r²SCAN predicts that interstitial Ag in 4H-SiC [P63mc] (net spin 0 μB at charge +1 and 1 μB at charge 0) (remark: one charge is never the lowest (negative U); from an extrapolated curve; such values missed their lab check) has a relaxation energy (charge 0, from the geometry of charge +1) of 1.36 eV.
r²SCAN predicts that Ge on Si's site next to a vacancy of N in beta-Si3N4 [P63/m] (on the N site with 3 Si neighbours at a mean 1.74 Å, net spin 1 μB at charge -2 and 0 μB at charge -3, in a metastable form at charge -3) (remark: such values missed their lab check) has a relaxation energy (charge -2, from the geometry of charge -3) of 1.04 eV, a Huang Rhys factor (charge -2, from the geometry of charge -3) of 26, an effective phonon energy (charge -2, along the -2/-3 configuration coordinate) of 34 meV, a relaxation energy (charge -3, from the geometry of charge -2) of 0.93 eV, a Huang Rhys factor (charge -3, from the geometry of charge -2) of 26 and an effective phonon energy (charge -3, along the -2/-3 configuration coordinate) of 30 meV.